{"formula": "Pb3CGe2", "sg": "P3m1", "xc": "LAK", "density of electronic states g(E) within roughly 0.2 eV on either side of the Fermi level [states/eV per atom]": 0.232}
{"formula": "AgO", "sg": "P42/mmc", "case": "(001) in-plane biaxial strain of -0.8%", "xc": "GGA-PBEsol", "density of electronic states g(E) within roughly 0.2 eV on either side of the Fermi level [states/eV per atom]": 0.449, "⟨vF⟩ [10⁵ m/s]": 3.545, "strain energy Es [meV atom⁻¹]": 0.752, "mean in-plane stress σ∥ (positive = tensile) [GPa]": -0.838}
{"formula": "TiHf3N4", "sg": "R-3m", "case": "(0001) in-plane biaxial strain of +3%", "xc": "GGA-PBE", "density of electronic states g(E) within roughly 0.2 eV on either side of the Fermi level [states/eV per atom]": 0.328}
{"formula": "Sn4Ir", "sg": "Ccce", "case": "(001) in-plane biaxial strain of +1.5%", "xc": "GGA-PBE", "density of electronic states g(E) within roughly 0.2 eV on either side of the Fermi level [states/eV per atom]": 0.377}
{"formula": "NiCoFeMn", "sg": "Pmm2", "case": "(001) in-plane biaxial strain of -1.6%", "xc": "GGA-PBEsol", "density of electronic states g(E) within roughly 0.2 eV on either side of the Fermi level [states/eV per atom]": 1.186, "⟨vF⟩ [10⁵ m/s]": 2.286, "electron spin polarization in an energy window around EF [%]": 29.48, "largest single-site spin moment (m_max) [Bohr magnetons]": 2.067, "mean in-plane stress σ∥ (positive = tensile) [GPa]": -9.373}
{"formula": "Al3Cu", "sg": "C2/m", "xc": "GGA-PBEsol", "density of electronic states g(E) within roughly 0.2 eV on either side of the Fermi level [states/eV per atom]": 0.348}
{"formula": "PbSiCSn", "sg": "P3m1", "case": "at the lattice parameters of GeSiCSn", "xc": "GGA-PBE", "density of electronic states g(E) within roughly 0.2 eV on either side of the Fermi level [states/eV per atom]": 0.301}
{"formula": "1T'-TaTe2", "sg": "C2/m", "case": "(001) plane strained biaxially by +2.4%, remaining dimensions unchanged", "xc": "PBE+D3(BJ)", "density of electronic states g(E) within roughly 0.2 eV on either side of the Fermi level [states/eV per atom]": 0.405, "strain energy Es [meV atom⁻¹]": 10.68, "mean in-plane stress σ∥ (positive = tensile) [GPa]": 2.591}
{"formula": "BaCaCd4Sb4", "sg": "P2/m", "case": "+4.5% uniaxial strain along [010]", "xc": "GGA-PBE", "remark": "doubtful", "density of electronic states g(E) within roughly 0.2 eV on either side of the Fermi level [states/eV per atom]": 0.042}
{"formula": "Ti2SiGe", "sg": "P-6m2", "case": "+2% biaxial strain in the (11-20) plane", "xc": "rSCAN", "remark": "doubtful", "density of electronic states g(E) within roughly 0.2 eV on either side of the Fermi level [states/eV per atom]": 0.362}
{"formula": "Sc3HfN4", "sg": "Pm-3m", "case": "uniaxial strain ∥ [001]: +3%, transverse dimensions constant", "xc": "GGA-PBE", "density of electronic states g(E) within roughly 0.2 eV on either side of the Fermi level [states/eV per atom]": 0.152, "strain energy Es [meV atom⁻¹]": 12.32, "uniaxial stress (tension positive) [GPa]": 10.82}
{"formula": "ZrCoP2", "sg": "P4/nmm", "xc": "revPBE", "density of electronic states g(E) within roughly 0.2 eV on either side of the Fermi level [states/eV per atom]": 0.632}